Calculated properties

Compound	Space group	Method	Result
ZrTa2Se6	No. 12	r2SCAN+rVV10	modulus of the tantalum nuclear quadrupole coupling e²Qq/h 1231 MHz; max. NQR freq. (Ta) 262 MHz
Sr6Au2P	No. 58	r2SCAN	DOS at the Fermi level 0.60 per eV per atom
LaBi3Fe4O12	No. 6	r2SCAN+U shifted to the HSE06 gap	direct absorption onset at α = 1 μm⁻¹ 3.32 eV; computed offset of the absorption onset above the band gap 0.21 eV; direct absorption onset at α = 10 μm⁻¹ 3.45 eV; 589 nm absorption coefficient due to k-conserving transitions 0.00 per μm; theoretical maximum power conversion efficiency of a 0.5 μm thick solar cell from direct absorption 2.1 %
La6NiBi2	No. 189	r2SCAN+rVV10	formation energy from the elements -0.65 eV/atom